r²SCAN gives hexagonal AgAu3Sc4O8 (space group No. 194) a V/N of 13.8 Å3/atom.
HSE predicts that rhombohedral PbNiO3 (space group No. 148) (remark: the magnetic order is undecided) has a largest local moment of 1.72 Bohr magnetons, a saturation magnetisation μ_0M_s of 0.00 T and an E(lowest non-FM order) − E(FM) of 0.0 meV per magnetic atom.
r²SCAN predicts that a (112) slab of orthorhombic Ac2BiO2 (space group No. 64) has a surface formation energy of 0.76 J/m^2.
band alignment in G0W0 (on r2SCAN's bands) gives a (001) slab of tetragonal SrO2 (space group No. 139) a G₀W₀ ionization energy (IE) of the lowest-energy facet of 6.77 eV and an EA (G0W0, most stable surface) of 0.86 eV.
the study of doping limits (r2SCAN+rVV10, against HSE06's band edges) predicts that orthorhombic LaYSe3 (space group No. 63) has a p-type Fermi-level pinning energy above the valence-band maximum of -0.64 eV and an n-type doping limit below the CBM of -0.99 eV.
r²SCAN predicts that orthorhombic BiCuS (space group No. 62) has a modulus of rigidity of 13 GPa and an E of 37 GPa.
the study of a defect (r2SCAN+rVV10, against HSE06's band edges) predicts that a hydrogen interstitial defect (H_i) in inverse perovskite Sr3SnO has an E_f(defect) at E_F = (E_V + E_C)/2 for the most favorable chemical potentials of 1.20 eV.
GGA-PBEsol predicts that ScW2Mo (space group P4/nmm) has a bulk modulus B_0 of 155 GPa.
r2SCAN+U+rVV10 predicts that Cu2TiSi4O12 (space group C2/m) has a modulus of rigidity of 28 GPa and an E of 72 GPa.
r²SCAN gives a (001) slab of orthorhombic Y2ThNi2 (space group No. 71) (spin-unpolarized) a surface formation energy of 1.15 J/m^2.
r²SCAN gives triclinic Ca17CuMo5ReO36 (space group No. 1) a formation enthalpy of -2.83 eV per atom.
HSE gives Be2Al3PN6 (space group P31m) a computed bandgap energy of 6.02 eV.